{"formula": "PdGeTe", "sg": "P213, No. 198", "xc": "r²SCAN", "lattice parameter a [angstrom]": 6.329}
{"formula": "HfCoAs", "sg": "Pnma, No. 62", "case": "(100) surface plane, 9.6 Å thick film", "xc": "LDA", "remark": "doubtful: it includes the strain energy of another functional's geometry", "specific surface energy [J/m^2]": 2.46}
{"formula": "Mg2PbSnTe4", "sg": "P2/m, No. 10", "xc": "PET-OMAD-S (machine-learned potential)", "modulus of rigidity (Hill average) [GPa]": 23.67, "E_VRH [GPa]": 60.47, "Poisson's ratio (Hill)": 0.277, "polycrystalline longitudinal elastic wave velocity vl [km s⁻¹]": 3.482, "S-wave velocity of the polycrystalline material [km s⁻¹]": 1.933, "Debye temperature (elastic) [K]": 208.6}
{"formula": "delafossite LaCuO2", "sg": "R-3m, No. 166", "case": "Cu-site In, substituted fraction x = 1/8", "xc": "DD-RSH-CAM", "theoretical largest gap near EF [eV]": 2.505, "theoretical energy gap between occupied and unoccupied states [eV]": 2.505}
{"formula": "Sr2CoCuP2", "sg": "P-6m2, No. 187", "case": "(11-20) surface plane, 5.9 Å thick film", "xc": "PBEsol", "magnetic moment [μB per atom]": 0.10}
{"formula": "AgAl3", "sg": "P4/nmm", "case": "(100) surface, 7.2 Å film", "xc": "HSE06", "remark": "doubtful: it includes the strain energy of another functional's geometry", "specific surface energy [J/m^2]": 1.00}
{"formula": "MoOI4", "sg": "I4/m, No. 87", "xc": "rev-vdW-DF2", "volume per atom [Å3/atom]": 30.1}
{"formula": "Ta2Pd", "sg": "P4/nmm", "xc": "PBEsol+DMFT", "maximum dynamically screened moment of a d shell in the paramagnetic state [μ_B]": 0.018, "largest instantaneous d-shell moment m_inst [μ_B]": 0.805, "ratio of the quasiparticle effective mass to the band mass": 1.005}